DFT results

the Fe atom at the Mo/Ta coincidence interface with Mo(110) ∥ bcc Ta(110) (one impurity atom per 0.63 nm², near-coincidence match of 9:8 surface cells, in-plane rotation 19.5°, misfit accommodated by straining the tantalum 1.1% and 1.1%) was studied in RPBE (remark: not checked against measurements; an idealized interface, with no sites tried inside the Ta; an atom of the conductor has entered the other material), where its segregation energy from a substitutional site in bulk Mo (negative if bound) (most stable site) equals -0.78 eV.

Within PBEsol, Mo(V) Σ3 (112)/[1-10] symmetric tilt grain boundary, bcc Mo host with V at the boundary (areal solute density 1/0.73 nm⁻²) (remark: the same calculation in r2SCAN missed its lab check) is found to have a segregation energy from a substitutional site in bulk Mo (negative if bound) (most stable site) of 0.11 eV.

Within RPBE, Hf segregated to the coincidence interface between Mo(110) and TiN(001) (solute coverage 1 atom per 0.84 nm², 12:10 coincidence cell, 26.2° rotation, TiN strained -1.9% and -4.1%) (remark: not checked against measurements; an idealized interface, with no sites tried inside the TiN) is found to have a segregation energy from a substitutional site in bulk Mo (negative if bound) (most stable site) of -0.57 eV.

Within r²SCAN, Pd at the coincidence boundary between Mo (110) and Ru (0001) (most compressed Mo site, 1.05 nm² per solute atom, 15:16 surface-cell supercell match, 24.7° in-plane twist, strain of 3% and 0.9% applied to Ru) (remark: not checked against measurements; an idealized interface, with no sites tried inside the Ru) is found to have a segregation energy from a substitutional site in bulk Mo (negative if bound) of -0.32 eV.

Within RPBE, magnesium segregated at the Mo(110)∥Si-terminated 3C-SiC(111) coincidence interface (solute coverage 1 atom per 0.84 nm², 6:5 coincidence cell, 19.5° rotation, SiC strained 2.3% and 0.2%) (remark: not checked against measurements; an idealized interface, with no sites tried inside the SiC) is found to have a segregation energy from a substitutional site in bulk Mo (negative if bound) (most stable site) of -0.60 eV.

Within PBEsol, Hf at the Mo/β-Si3N4 coincidence phase boundary, (110) plane of Mo against (0001) plane of β-Si3N4 (solute coverage 1 atom per 1.05 nm², 15:2 coincidence cell, 19.5° rotation, Si3N4 strained 3.6% and 1.5%) (remark: not checked against measurements; an idealized interface, with no sites tried inside the Si3N4) is found to have a segregation energy from a substitutional site in bulk Mo (negative if bound) (most stable site) of -1.26 eV.

indium at the coincidence-lattice interface of molybdenum (110) with the tantalum-terminated (0001) face of WC-type TaN (solute coverage 1 atom per 1.05 nm², 15:14 coincidence cell, 0.4° rotation, TaN strained 1.4% and -0.7%) was studied in r²SCAN (remark: not checked against measurements; an idealized interface, with no sites tried inside the TaN), where its segregation energy from a substitutional site in bulk Mo (negative if bound) (most stable site) equals -0.40 eV.

Ti at the coincidence interface of Mo(110) with Ti(0001) (most compressed Mo site, 1.05 nm² per solute atom, 15:14 surface-cell supercell match, 0.4° in-plane twist, strain of 1.4% and -0.6% applied to Ti) was studied in r²SCAN (remark: not checked against measurements; an idealized interface, with no sites tried inside the Ti; the partner has distorted; a lower, rearranged form isn't counted), where its segregation energy from a substitutional site in bulk Mo (negative if bound) equals 0.21 eV.